DFT results

Q: What does r²SCAN give for Ba$_{3}$InN in C2/m?
A: The crystal density is 4.95 g/cc, the E$_{compound}$ − E$_{competing}$ phases is -11 meV per atom, the E$_{coh}$ per atom is 3.26 eV atom⁻¹ and the total density of states (TDOS) at E$_{F}$ is 0.42 per eV per atom.

Q: What does HSE06 give for CaSnGeO$_{5}$ in C2/c?
A: The V/N is 12.9 Å³ per atom.

Task: estimate the HSE06 result for ordered Ca$_{7}$Hg$_{0.5}$Cd$_{0.5}$O$_{8}$ in P4/mmm.
Answer: formation energy per atom -2.70 eV atom⁻¹

Q: What does r²SCAN give for PrPd3Zn2 in P6/mmm, no. 191?
A: The crystal density is 9.20 g/cc, the E$_{compound}$ − E$_{competing}$ phases is 4 meV per atom and the total density of states (TDOS) at E$_{F}$ is 0.43 per eV per atom.

Q: What does r²SCAN give for Ti$_{3}$Zn$_{3}$N in Fd-3m?
A: The V/N is 13.2 Å³ per atom.

Task: estimate the r2SCAN+rVV10 result for CuInSnS$_{4}$ in I-4.
Answer: bulk elastic modulus 41 GPa

Q: What does r²SCAN give for ZnNi$_{2}$O$_{4}$ in I4$_{1}$/a?
A: The formation energy per atom is -1.28 eV atom⁻¹.

Task: estimate the r²SCAN result for CeFe2Si2 in I4/mmm, no. 139.
Answer: maximum local magnetic moment 2.70 μB, magnetic polarization J 0.84 T, Fermi-level spin polarization magnitude 49 % and ferromagnetic stabilization energy relative to the lowest competing magnetic order 17 meV per magnetic atom

Q: What does the study of adsorption in HSE06 (starting from r2SCAN's structures) give for the (20-1) surface of TaNbO4 in P21/c?
A: The HSE06 adsorption energy of CO is -0.68 eV.

Q: What does r²SCAN give for Sc$_{2}$TaN$_{3}$ in Pnma?
A: The V/N is 10.9 Å³ per atom.

Q: What does HSE06 give for ordered HgSe$_{0.25}$S$_{0.75}$ in Pmn2$_{1}$?
A: The calculated direct gap E$_{g}$^dir is 0.27 eV and the calculated band-gap energy (incl. SOC) is 0.25 eV.

Task: estimate the r²SCAN result for Y6N in R-3.
Answer: V/N 28.4 Å³ per atom